Simulation summary

Compound	Space group	Case	Method	Remark	Result
the reaction OSiO* → SiO* + O* on Si-terminated PtSi(011) (axes b < a < c)	-	-	harmonic transition-state theory on RPBE//rev-vdW-DF2	the surface itself rearranges	log10 k$_{b}$ (s⁻¹ per site, unit coverages) at 300 °C 11.4
amorphous In-Zn-O with In:Zn = 1:5	-	O atom (bonded to 4 Zn; 2.86 Å from the defect) at interstitial H (charge -1; as H on metal; nearest metals Zn at 1.6 Å, Zn at 1.7 Å, Zn at 2.4 Å, Zn at 2.6 Å and Zn at 3.1 Å)	LAK on r2SCAN geometries	such values missed their lab check; a learned potential made the glass; usually not the lowest form at this charge	C_Q (e²qQ/h) of ¹⁷O -2.57 MHz
single Ta atom on freestanding 1T-TiS$_{2}$ monolayer with one S vacancy in the top S layer	-	-	r2SCAN+rVV10	not checked against measurements; the atom pulls one of the sheet's from its place; assumes that the spin changes freely	energy barrier for passing through the monolayer from its lowest-energy site 1.77 eV
elementary step SiClCH₂CHCH₂* → CH₂CHCH₂* + SiCl* on CoSi(100) with mixed Co/Si termination	-	-	RPBE//rev-vdW-DF2	-	energy barrier for the surface reaction from the adsorbed initial state 0.99 eV
iridium	Fm-3m	[11-2]-oriented open step edge on the (111) face, vicinal model: unreconstructed (465), single-height steps, terrace width = 13.6 Å	PBEsol	such dipoles came out smaller than the few measured ones	step dipole per period along the edge (positive values lower the work function) 0.397 D
antipolar orthorhombic (Pbca) HfO2 with Sc on 6.25% of the cation sites and Ta on 6.25% of the cation sites	-	stress-free, one quasi-random Hf28Sc2Ta2O64 cell	r2SCAN+rVV10	-	effective CN of Sc 6.8; average length of bonds to Sc 2.161 Å; effective CN of Hf 6.8; average length of bonds to Hf 2.132 Å; effective CN of Ta 6.8; average length of bonds to Ta 2.051 Å
titanium disilicide	Fddd	Mo$_{Ti}$, rich limits from the elemental reference phases or the onset of spontaneous vacancy formation, neglecting secondary compound phases	PBEsol on r2SCAN geometries	not checked against measurements	solution energy of Mo under Ti-rich conditions, relative to bulk Mo 0.13 eV; solution energy of Mo under Si-rich conditions, relative to bulk Mo -1.88 eV
the gas-phase ion-pair formation e⁻ + B(GeH3)Cl2 → BCl2⁺ + GeH3⁻ + e⁻	-	-	PBE0-D3(BJ)//ωB97X-D3(BJ)	not checked against measurements	thermochemical threshold at 0 K 9.24 eV
amorphous In-Ga-Zn-O (In:Ga:Zn = 4:2:3)	-	In atom (bonded to 6 O; 3.73 Å from the defect) at an O vacancy holding two H (charge +2; as one H on metal and a hydroxyl; the missing O was bonded to 2 In and 2 Ga; nearest metals Ga at 1.8 Å, Ga at 2.2 Å, In at 2.4 Å, In at 2.5 Å and Zn at 3.5 Å)	HSE06 on r2SCAN geometries	such values missed their lab check, which had only other elements; a learned potential made the glass	¹¹⁵In NMR quadrupolar coupling parameter C_Q -118 MHz
4H-carborundum	P6$_{3}$mc	H$_{i}$–H$_{i}$ center, 4H polytype, charge -1, spin 1/2, about C1 symmetry, nucleus: C with 4 Si at 1.86 to 1.90 Å and 1 H at 2.00 Å, 2.0 Å from the atom with the most spin	HSE06	this charge is never the stable one	¹³C hyperfine tensor eigenvalue with the smallest absolute value 17.1 MHz; middle principal component of the carbon-13 HFC tensor (ordered by magnitude) 17.2 MHz; largest-magnitude principal component of the carbon-13 HFC tensor 35.4 MHz; core contribution to A$_{iso}$(¹³C) -5.41 MHz
TiC	Fm-3m	randomly placed H atoms on C sites, 12.0 per 100 lattice sites, or 24% of the C sites	LDA on PBEsol geometries	-	g(E$_{F}$), electronic density of states per atom at the Fermi level 0.36 states/(eV atom)
paired Y_Al and O_N substituents at the 180° DW on (11-20) in wz-AlN	-	armchair-type inversion boundary, defect complex of charge +1 at fractional coordinates (0.333, 0.667, 0) and (-0.333, 0.333, 0) of the nonpolar parent phase, one per 107 Å² of wall, flat-wall motion imposed	LDA on r2SCAN+rVV10 geometries	not checked against measurements; uncorrected for its images' field, which can attract the wall	highest overall energy barrier for domain-wall motion past the defect in the easier direction 2.091 eV; overall migration barrier of the domain wall past the defect in the harder direction 2.139 eV